Calculated properties

Zr₃Pt₂NiAl₃ in P6̄2m by r2SCAN => density of states within about 0.4 eV of the Fermi level 0.400 states/eV per atom
Nb₆Mo₅Ge in C2/m by HSE06 => density of states within about 0.4 eV of the Fermi level 0.476 states/eV per atom
D0c Pt₃Al, Cr on the Al site (Cr(Al)), 1 of 8 replaced by HSE12s => density of states within about 0.4 eV of the Fermi level 0.458 states/eV per atom, spin polarisation near the Fermi level 3.44 %, largest spin moment on one atom 3.245 μB
MnAu₁₂Ag₃ in P4/mmm by SCAN+rVV10 (remark: doubtful) => density of states within about 0.4 eV of the Fermi level 0.308 states/eV per atom
ZrTaS2Te2 in P3m1, neutral Ta-on-Zr antisite, 24-atom cell by MGGAC => density of states within about 0.4 eV of the Fermi level 0.508 states/eV per atom
Co₂AlSi₂ in P3̄m1 by vdW-DF2 => density of states within about 0.4 eV of the Fermi level 0.387 states/eV per atom
HfTi₇Zn₄N₄ in P3̄m1, intermediate defect pair by HSE06 => density of states within about 0.4 eV of the Fermi level 0.341 states/eV per atom
Ta₂WMoS₈ in Imm2, P on the S site (P(S)) (site 3 of 4), 1 of 16 replaced by mBEEF => density of states within about 0.4 eV of the Fermi level 0.324 states/eV per atom